{"formula": "tetragonal HfTiVN3", "sg": "I4mm", "case": "+1% biaxial strain in (001), no Poisson relaxation", "xc": "optB88-vdW", "mean density of states in a window of roughly ±0.2 eV centred on E_F [states/eV per atom]": 0.538}
{"formula": "monoclinic ordered PtNiGe0.5Si1.5", "sg": "Pm", "case": "under uniaxial strain of +1.5% in the [010] direction", "xc": "PBEsol", "mean density of states in a window of roughly ±0.2 eV centred on E_F [states/eV per atom]": 0.238, "E_strain [meV per atom]": 1.317, "uniaxial tensile stress (negative in compression) [GPa]": 2.072}
{"formula": "4H-Ag", "xc": "PBE", "mean density of states in a window of roughly ±0.2 eV centred on E_F [states/eV per atom]": 0.278, "⟨v_F⟩ [10⁵ m/s]": 13.64}
{"formula": "CsCl-type PdIn", "case": "(001) plane strained biaxially by +3%", "xc": "PBE", "mean density of states in a window of roughly ±0.2 eV centred on E_F [states/eV per atom]": 0.398, "E_strain [meV per atom]": 8.567, "mean in-plane stress σ_∥ (positive = tensile) [GPa]": 2.497}
{"formula": "orthorhombic IrWO5", "sg": "Amm2", "case": "under uniaxial strain of +2% in the [010] direction", "xc": "PBEsol", "mean density of states in a window of roughly ±0.2 eV centred on E_F [states/eV per atom]": 0.259, "E_strain [meV per atom]": 6.136, "uniaxial tensile stress (negative in compression) [GPa]": 7.327}
{"formula": "trigonal LiAgGa2Si2", "sg": "P-3m1", "xc": "PBE+SOC", "mean density of states in a window of roughly ±0.2 eV centred on E_F [states/eV per atom]": 0.205}
{"formula": "gamma′-Fe4C", "case": "under uniaxial strain of -1.5% in the [111] direction", "xc": "PBE", "mean density of states in a window of roughly ±0.2 eV centred on E_F [states/eV per atom]": 1.043, "DOS spin polarization near E_F [%]": -69.92, "largest local magnetic moment (spin contribution) [μB]": 3.027, "E_strain [meV per atom]": 0.397, "uniaxial tensile stress (negative in compression) [GPa]": -0.962}
{"formula": "orthorhombic ordered Zr0.5Ti0.5Si", "sg": "Pmn21", "case": "(010) plane strained biaxially by -0.8%", "xc": "PBE", "mean density of states in a window of roughly ±0.2 eV centred on E_F [states/eV per atom]": 0.303, "E_strain [meV per atom]": 1.908, "mean in-plane stress σ_∥ (positive = tensile) [GPa]": -2.213}
{"formula": "In2GaAlSb4", "sg": "P3m1", "case": "-3.6% biaxial strain in the (11-20) plane, other dimensions held", "xc": "PBE", "mean density of states in a window of roughly ±0.2 eV centred on E_F [states/eV per atom]": 0.024, "mean in-plane stress σ_∥ (positive = tensile) [GPa]": -4.196}
{"formula": "tetragonal ordered Sn1.5Ge0.5C", "sg": "I-4m2", "case": "uniaxially strained by +2% along [110], zero transverse strain", "xc": "PBEsol", "remark": "doubtful", "mean density of states in a window of roughly ±0.2 eV centred on E_F [states/eV per atom]": 0.102}
{"formula": "rhombohedral MoAg", "sg": "R-3m", "xc": "PBE", "mean density of states in a window of roughly ±0.2 eV centred on E_F [states/eV per atom]": 0.742, "⟨v_F⟩ [10⁵ m/s]": 6.042}
{"formula": "hexagonal MoTaTe4", "sg": "P-6m2", "case": "(0001) plane strained biaxially by +2%", "xc": "rev-vdW-DF2", "mean density of states in a window of roughly ±0.2 eV centred on E_F [states/eV per atom]": 0.530, "E_strain [meV per atom]": 8.338, "mean in-plane stress σ_∥ (positive = tensile) [GPa]": 2.624}
{"formula": "hexagonal ScV3As5", "sg": "P-62m", "case": "6 GPa", "xc": "PBE", "mean density of states in a window of roughly ±0.2 eV centred on E_F [states/eV per atom]": 0.715, "DOS spin polarization near E_F [%]": 26.45, "largest local magnetic moment (spin contribution) [μB]": 0.756}
{"formula": "orthorhombic RhNiCuAl3", "sg": "Amm2", "xc": "r2SCAN", "mean density of states in a window of roughly ±0.2 eV centred on E_F [states/eV per atom]": 0.316}
{"formula": "fluorite-type NiSi2", "case": "3 GPa", "xc": "PW91", "mean density of states in a window of roughly ±0.2 eV centred on E_F [states/eV per atom]": 0.298, "⟨v_F⟩ [10⁵ m/s]": 6.789}
{"formula": "tetragonal NbH", "sg": "I4/mmm", "case": "(001) plane strained biaxially by -0.75%", "xc": "r2SCAN", "mean density of states in a window of roughly ±0.2 eV centred on E_F [states/eV per atom]": 0.446, "⟨v_F⟩ [10⁵ m/s]": 5.320, "E_strain [meV per atom]": 1.252, "mean in-plane stress σ_∥ (positive = tensile) [GPa]": -2.023}